Calculations on an interstitial carbon impurity at the 61.9° asymmetrical (1 -5 5)/(-7 -1 1) boundary (Σ = 17) in CoSi2 (fluorite structure) (site ranked 2 of 107 from the most stable by a learned potential, 0.99 solute atoms per nm²) with r²SCAN (remark: not checked against measurements; may depend on the cell's size) yield an energy of segregation from the most favourable site in bulk CoSi2 (negative if exothermic) of -1.12 eV.